Calculated properties

Crystal  Case  Theory  Remark  Result
Ce-doped monoclinic Hf0.5Zr0.5O2 (P21/c) with 6.25% of cation sites substituted  in-plane lattice fixed to the polar phase's (111) plane at -1% biaxial strain, most stable orientation of this phase, one Hf15Zr15Ce2O64 special quasirandom structure  r2SCAN  not checked against measurements; the monoclinic phase is strongly distorted  average low-frequency dielectric constant at constant strain 26.9; clamped out-of-plane static permittivity, long axis ≈55° and twofold axis ≈55° from the film normal, normal within its acute angle 24.6; average high-frequency dielectric constant ε∞ 4.82; ε_min^S (static, smallest principal value) 17.3; median principal value of the static relative permittivity tensor, constant strain 24.9; highest principal component of the static clamped-strain permittivity 38.5
amorphous MoO3, OH coverage 4.1 nm⁻² (native MoOx model)  tetrakis(dimethylamido)molybdenum adsorbed, slab cell with a surface area of 1.46 nm²  transition-state theory on rev-vdW-DF2//r2SCAN+rVV10  not checked against measurements; one patch of a glass that a learned potential made  Arrhenius activation energy for molecular desorption (250 °C) 2.97 eV; log10 of the rate constant for non-dissociative desorption in s⁻¹ at 150 °C -15.6; log10 of the rate constant for non-dissociative desorption in s⁻¹ at 250 °C -8.9; log10 of the rate constant for non-dissociative desorption in s⁻¹ at 350 °C -4.3; log10 of the rate constant for non-dissociative desorption in s⁻¹ at 450 °C -1.0